Formula, Symmetry, System, Functional, Theoretical density [g/cm^3], Average nearest-neighbor distance ⟨d_NN⟩ [Å], Smallest first-neighbour distance of boron [Å], Longest center-to-vertex distance in the B coordination polyhedron [Å], ⟨ε_⊥⟩ [%], expt.
cubic BAs, F-43m, -2.25% strain applied along the [110] axis, PBEsol, 5.309, 2.048, 2.048, 2.067, 0.313, unstrained BAs (F-43m): density 5.22 g/cm³